Computed values

Compound; Space group; Case; lab value; Method; Remark; Result
ordered LuSe0.5S0.5; P4/mmm; -; -; r2SCAN; -; volume 21 Å³/atom
CGe2N4O2Si; P1; -; -; PBEsol; -; "density 4.090 g/cm³; mean distance to the nearest neighbour 1.585 Å; lattice constant a 4.735 Å; lattice constant b 5.129 Å; lattice constant c 5.132 Å; mean distance from Si to its 4 nearest neighbours 1.710 Å"
BCu2GaSe4; I-4; (100) surface plane, thickness t = 13.3 Å; -; LDA; -; calculated band gap 0.3 eV
ordered Cd0.5Zn0.5O; R3m; (11-20) surface plane, thickness t = 6.9 Å; -; PW91; -; electron affinity 4.9 eV
Cd2MgSe6Zn3; P31m; -; -; PBE+D3(BJ)+U; -; volume 25 Å³/atom
TaMoS2Se2; Pm; sheet, 2 layers; -; PBE+D3(BJ); -; density of states within about 0.2 eV of the Fermi level 0.591 states/eV per atom
Al2CO; P-6m2; (11-20) surface, 6.9 Å film; -; r2SCAN; -; electron affinity 2.7 eV
4H-S2Sn; P63mc; atomically thin sheet, 2-layer; S2Sn (P-3m1): electron affinity = 4.24 eV; revPBE+D3(BJ); doubtful; electron affinity 5.5 eV
ordered ZnTe0.75S0.25; P-43m; -; -; PBEsol; -; "highest zone-centre vibration of the computed cell 260.9 cm⁻¹; energy of mixing from ZnTe and ZnS in the F-43m structure 42.97 meV/atom"
ordered Sc0.5Ga0.5N; P3m1; (11-20) surface plane, thickness t = 6.7 Å; -; PBEsol; -; electron affinity 2.5 eV
FeLaSi; P4/nmm; Ni_{Fe}, 1 of 8 replaced; -; PBE; -; substitution energy -0.5 eV
VZrCN; P3m1; -; -; PBEsol; -; volume 11 Å³/atom
C5Hf2Ta3; I4/mmm; (110) surface plane, thickness t = 9.1 Å; -; PBE; -; calculated band gap 0.0 eV
C3NbTaTi; P3m1; N_{i}^{0}, 24 atoms per supercell, pure elements as reference; -; PBE; -; defect formation energy 3.7 eV
N6Ti5Zr; C2/m; -; -; PBE; -; volume 10 Å³/atom
TaW3Mo2; Amm2; -; -; r2SCAN; -; mean distance from Ta to its 8 nearest neighbours 2.772 Å